Calculated properties

compound	case	method	remark	energy relative to the bulk β (C2/m) phase and free H2O at 0 K [meV per cation]
β-Ga₂O₃ film (C2/m phase, (-201) orientation, free-standing, 6 cation layers)	indexed on a 12.2 × 3.0 × 5.8 Å cell, 2×1 cell, with 1 H2O taken up on each face per 45 Å² cell	r²SCAN on r²SCAN+rVV10 geometries	not checked against measurements	122.1